First-principles data

With SevenNet-l3i5 (machine-learned potential), we obtain for a (101) slab of tetragonal Rh2NiAl3 (space group P4/mmm, #123) (film thickness 11.2 Å) a surface energy of 2.00 J/m².
With DFT-PBEsol, we obtain for a (100) slab of tetragonal BaMgAsF (space group P4/nmm, #129) (film thickness 13.1 Å) an electron affinity of 2.37 eV.
Calculations on a neutral O vacancy in Rb4IrO4 (space group C2/m) (36-atom cell) with DFT-r2SCAN yield a mean outward shift of the defect site's first shell of neighbours of 0.405 Å and a largest shift of a host atom of 0.557 Å.
With DFT-r2SCAN, we obtain for Sb substituting for Bi in Pt2Bi3Te (space group P-3) (1 in 18) a density of states within about 0.4 eV of the Fermi level of 0.440 states/eV per atom.
Calculations on tetragonal RhPt (space group P4/nmm, #129) with DFT-r2SCAN yield a density of states within about 0.4 eV of the Fermi level of 1.433 states/eV per atom.
Calculations on a (010) slab of orthorhombic MgLa2Co2 (space group Immm, #71) (film thickness 11.4 Å) with DFT-r2SCAN yield a surface energy of 0.88 J/m².
With vdW-DF3-opt2, we obtain for a (010) slab of orthorhombic BaPtBi3 (space group Pmn2_1, #31) (film thickness 19.6 Å) a work function of 3.43 eV.
With TASK, we obtain for a two-dimensional crystal of hexagonal WTe2 (space group P-6m2, #187) (2 layers thick) a computed band gap of 1.23 eV. In the lab, WTe2 (1T', 6-layer polytype) shows a band gap of 0.06 eV (quantum spin Hall monolayer on bilayer graphene/6H-SiC, ARPES).
With DFT-HSE06, we obtain for W substituting for Mo in Mo2GaC MAX phase (space group P63/mmc) (1 in 16) a substitution energy of 0.41 eV.
With optB88-vdW, we obtain for trigonal Pd2Ge (space group P31m, #157) a density of states within about 0.4 eV of the Fermi level of 0.251 states/eV per atom.
With EV93, we obtain for a (010) slab of monoclinic Lu2Zr2O7 (space group C2/m, #12) (film thickness 9.2 Å) an electron affinity of 2.05 eV.
Calculations on orthorhombic BaPb4S5 (space group Immm, #71) with DFT-r2SCAN yield an energy of formation of -1.02 eV per atom.
With SOGGA, we obtain for monoclinic HfNb2Te6 (space group C2/m, #12) a density of states within about 0.4 eV of the Fermi level of 0.570 states/eV per atom.
Calculations on a (110) film of Co2Pt (about 7 Å thick ({100} on the underlying cubic axes), with Fe for the outermost Co) with PBEsol+SOC yield a net moment of 1.62 μB per atom.
With DFT-HSE06, we obtain for S substituting for P (site 4 of 8) in TlP5 (space group Pmc21) (1 in 20) a substitution energy of 0.52 eV.
Calculations on O substituting for Cl in RbGeF2Cl (space group P21/m) (1 in 6) with BEEF-vdW (remark: doubtful: it includes the strain energy of another functional's geometry) yield a substitution energy of 0.59 eV.
With DFT (LDA), we obtain for neutral H in an interstitial position in hexagonal Hf6PtAl2 (space group P-62m, #189) (27-atom host supercell, chemical potentials taken from the elemental phases) (remark: doubtful: it includes the strain energy of another functional's geometry) a defect formation energy of -1.07 eV.
Calculations on a substitutional Ge impurity at the P site (site 2 of 2) in rhombohedral Al7P4As3 (space group R3, #146) (1/12 substitution) with HLE16 yield a computed widest gap near the Fermi level of 2.388 eV and a computed gap between filled and empty levels of 0.000 eV.
Calculations on a neutral Ta-site vacancy in trigonal K3ZrTa2O9 (space group P-3m1, #164) (supercell of 30 atoms) with r2SCAN+rVV10 yield a density of states within about 0.4 eV of the Fermi level of 0.342 states/eV per atom.
With DFT-r2SCAN, we obtain for a (10-10) slab of trigonal TiMn2O6 (space group P-31m, #162) (film thickness 16.5 Å) (remark: not the ground state) a largest spin moment on one atom of 2.575 μB.
With rVV10, we obtain for ZrMoSe4 (space group Cm) a volume of 23.3 Å³ per atom.
Calculations on a (100) slab of tetragonal Pu2Pd2In (space group P4/mbm, #127) (film thickness 11.1 Å) with DFT (LDA) (remark: not the ground state) yield a surface energy of 1.54 J/m².
With DFT-HSE06, we obtain for monoclinic Pd3Se4 (space group C2/m, #12) a volume of 19.5 Å³ per atom.
Calculations on a (010) slab of orthorhombic Sr3Al2Si2 (space group Immm, #71) (film thickness 4.8 Å) with HSEsol yield a work function of 2.40 eV.
Calculations on Zn5S4Se (space group I-4m2) with DFT-r2SCAN yield a volume of 20.2 Å³ per atom.
With DFT-HSE06, we obtain for a (11-20) slab of hexagonal VMoN2 (space group P-6m2, #187) (film thickness 8.4 Å) a density of states within about 0.2 eV of the Fermi level of 0.227 states/eV per atom.
With optPBE-vdW, we obtain for Y5IrRhO12 (space group C2) (remark: doubtful: it includes the strain energy of another functional's geometry) an energy of formation of -2.87 eV per atom.
Calculations on monoclinic RbLiH2Br2Cl2 (space group C2, #5) with DFT-PBEsol yield a bulk modulus of 12 GPa.
Calculations on rhombohedral ordered InP0.6As0.4 (space group R-3m, #166) with r2SCAN+D4 (remark: doubtful: it includes the strain energy of another functional's geometry) yield an energy of formation of -0.13 eV per atom.
With DFT-HSE06, we obtain for a neutral O-site vacancy (site 2 of 5) in monoclinic Sc2HfSiO7 (space group Cm, #8) (supercell of 44 atoms) a computed widest gap near the Fermi level of 3.526 eV and a computed gap between filled and empty levels of 2.617 eV.
With rev-vdW-DF2, we obtain for a (110) slab of monoclinic Au8Ga2Sb (space group C2/m, #12) (film thickness 7.5 Å) (remark: doubtful) a density of states within about 0.2 eV of the Fermi level of 0.268 states/eV per atom.
Calculations on a (11-20) slab of trigonal PbMn2Cl6 (space group P-31m, #162) (film thickness 9.7 Å) with SOGGA yield a net moment of 1.11 μB per atom.